DFT results

Compound, Symmetry, Case, Method, Remark, Result, experiment
ThPtIn, No. 189, "(10-10) surface plane, film 19.5 angstroms in thickness", DFT-PBEsol, -, surface energy per unit area 1.56 J m⁻², -
Pd3In7, No. 229, "sodium atom occupying an indium lattice site (NaIn) (7-fold site), substituted fraction x = 1/28", DFT-PBEsol, -, substitutional energy 0.76 eV, -
calcium metagermanate wollastonite, -, "tellurium atom occupying a germanium lattice site (TeGe) (site 2 of 3), substituted fraction x = 1/6", MACE-MPA-0 (machine-learned potential), -, substitutional energy 2.51 eV, -
Fe2IrCo2NiGa2, No. 115, "copper atom occupying a nickel lattice site (CuNi), substituted fraction x = 1/4", DFT-PBEsol, -, a-axis lattice constant 3.999 Å; unit-cell edge length c 5.966 Å; ⟨d⟩ from the doped site to its 12 NNs 2.595 Å; relative change in volume per atom 0.499 %, -
scandium monotelluride (ScTe), No. 129, "neutral tellurium vacancy (VTe), 32-atom supercell, Sc-rich conditions", DFT-PBEsol, -, E_f 0.93 eV, -
ThCr2Si2-type HoFe2Si2, I4/mmm, "(100) surface, 3.9 Å film", v2-sregTM, -, net spin moment 1.47 μB per atom, -
Bi6O8S, No. 148, -, MACE-MPA-0 (machine-learned potential), -, stiffness matrix element C44 20.79 GPa; VRH Poisson's ratio 0.204, -
Au8Ga2Sb, No. 12, -, r2SCAN-L, -, E_f -0.01 eV atom⁻¹, -
ScCoGe, -, "(10-10) film, about 11 Å thick (on the ordered crystal's own axes), with Y for the outermost Sc", PBEsol+DMFT, -, maximum PM-phase persistent d-shell moment 0.306 μB; maximum equal-time d-shell moment 1.470 μB; quasiparticle mass renormalization 1.350, -
Sr5Al5Sn, P-6m2, "Pb substituting for Al (3-fold site), 1 in 20", optB88-vdW, -, "near-Fermi-level density of states (DOS, window half-width ≈ 0.4 eV) 0.371 states/eV per atom", -
Ba5Co5O14, No. 164, "hafnium atom occupying a barium lattice site (HfBa) (6-fold site), substituted fraction x = 1/5", DFT (r2SCAN), doubtful, substitutional energy -2.36 eV, -
BaMgAuZn, No. 160, -, PET-OMat-S (machine-learned potential), -, B0 36 GPa, -
Sc2ZrNiCu2Al2Ga, Amm2, -, DFT (r2SCAN), -, B0 119 GPa, -
CuB2SnO6, P-1, "F substituting for O (site 1 of 3), 1 in 18", DD-RSH-CAM, doubtful, calculated width of the largest electronic gap close to EF 2.668 eV, -
InAl5As6, No. 146, "neutral arsenic vacancy (VAs) (site 3 of 4), vs. pure elements, 24 atoms/cell", DFT-PBEsol, doubtful, E_f 4.00 eV, -
Yb2AgAuIn4, No. 38, -, PET-OMat-S (machine-learned potential), -, B0 71 GPa, -
germanium-III, -, "rhodium on a lattice site (RhGe) (site 2 of 2), substituted fraction x = 1/24", optB86b-vdW, doubtful: it includes the strain energy of another functional's geometry, substitutional energy 0.51 eV, -
W4MoC5, P-6m2, "Ta substituting for W (site 1 of 2), 1 in 16", DFT-PBEsol, -, substitutional energy -0.08 eV, -
Na6CdGe2, C2/m, "(010) surface, 7.8 Å film", DFT (r2SCAN), -, "near-Fermi-level density of states (DOS, window half-width ≈ 0.2 eV) 0.361 states/eV per atom", -
IrSbAs, No. 14, "(100) surface plane, film 11.6 angstroms in thickness", HSEsol, -, calculated bandgap energy 0.22 eV, "bulk IrSbAs (phase not stated): band gap 0.4 eV (ceramic, approximate thermal gap, sintered sample, data up to 800 K, resistivity versus temperature)"
In3Al2NP4, No. 8, "neutral hydrogen in an interstitial position (H_i), supercell of 30 atoms", BLYP+D3, "doubtful: the moment doesn't fit the electron count, so bands are partly filled on this k-mesh", total magnetization of the cell 0.766 μB; largest single-site spin moment (m_max) 0.197 μB, -
Ta3NbCo12, No. 187, -, DFT-PBEsol, -, a-axis lattice constant 5.102 Å; unit-cell edge length c 8.196 Å, -
NbW4S8Se2, Cm, -, SG4, -, "near-Fermi-level density of states (DOS, window half-width ≈ 0.4 eV) 0.254 states/eV per atom", -
Hf4IrZn3, Pmmm, "neutral N interstitial, 32-atom cell, from the pure elements", optB88-vdW, doubtful: it includes the strain energy of another functional's geometry, E_f -2.06 eV, -